DFT results

formula & functional & energy above the convex hull [meV atom⁻¹] & cohesive energy per atom [eV/atom] & mass density [g/cm^3] \\
\hline
kingite (Al$_{3}$(PO$_{4}$)$_{2}$F$_{3}$·7H$_{2}$O) & r²SCAN+rVV10 & 1 & 4.60 & 2.41 \\